| Compound | Symmetry | Case | Functional | Remark | Result |
|---|---|---|---|---|---|
| P2WO8 | P-3m1 | - | TASK | - | theoretical direct gap E_g,dir 2.518 eV |
| Ir4NiRu4 | I4/mmm | (001)-oriented surface, 3.8 Å thick film | HSE06 | - | theoretical bandgap 0.00 eV |
| FeIr4Ru | Pmmm | neutral vacant Fe site, 36-atom simulation cell, with respect to the elemental phases | PBEsol | - | E_f 2.32 eV |
| Ba6PtS5 | C2/m | - | PET-OMAD-S (machine-learned potential) | - | bulk modulus K 44 GPa |
| AlCa3Mg2 | P4/mmm | - | HSE06 | - | theoretical bandgap 0.00 eV |
| rocksalt gallium phosphide | Fm-3m | neutral vacant Ga site, Ga-rich limit, 32-atom supercell | PET-OMAD-S (machine-learned potential) | - | E_f 1.73 eV |
| Pt2RhZn | I4/mmm | neutral Pt antisite on the Zn site, 32-site supercell | r2SCAN | - | mean radial shift ⟨Δr⟩ of the defect's first neighbours (negative if inward) 0.019 angstrom; maximum host-atom displacement 0.032 angstrom |
| TaMo | C2/m | - | LDA | - | theoretical bandgap 0.00 eV |
| InSSc2 | R-3m | - | PBEsol | - | formation enthalpy -1.26 eV per atom |
| alpha-spodumene (AlLiO6Si2) | - | (001)-oriented surface, 4.9 Å thick film | PBEsol | - | surface formation energy 1.51 J/m^2 |
| Cu5Sc | F-43m | neutral vacant Cu site (16-fold site), Cu-rich limit, 48-atom supercell | optB86b-vdW | doubtful: it includes the strain energy of another functional's geometry | E_f 1.38 eV |
| BaTiO3 | Amm2 | Na substituting for Ti, 1 in 8 | PBEsol | doubtful | ΔE_sub 10.38 eV |